Calculated properties

At the isotropic Eliashberg theory in PBEsol level, BeCaSi in No. 194 shows a superconducting temperature by isotropic Eliashberg theory of 0.0 K.
At the isotropic Eliashberg theory in PBEsol level, LuZrRh2 in Fm-3m shows a superconducting temperature by isotropic Eliashberg theory of 2.4 K.
At the isotropic Eliashberg theory in PBEsol level, Al3BeGe2Sc3 in No. 189 shows a superconducting temperature by isotropic Eliashberg theory of 0.0 K.
According to isotropic Eliashberg theory in PBEsol, Ta6TiW in No. 160 has a superconducting temperature by isotropic Eliashberg theory of 7.8 K.